{"compound": "H on O's site in a stack of monoclinic HfO2(001) between TiN(111) electrodes", "system": "2.0 Å from the electrode's outer plane at interface 1, at a site bonded to 2 Hf + 1 Ti, 6.3×10¹³ per cm²", "method": "LAK", "remark": "one site in one model; only its sign was checked against measurements", "ΔSBH for electrons (positive = increase in effective work function) [eV]": -0.06}